Calculated properties

The (110) surface of AgCu5Zn4 in P4/mmm (8.3 Å film) was studied in HSE06, where its calculated bandgap energy equals 0.00 eV.

Within r2SCAN, an As_Sb× center (next to 1 Al and 3 Ga) in rhombohedral GaAlAsSb in No. 160 (32-atom supercell, referenced to the pure elements) is found to have an E_f of -0.50 eV.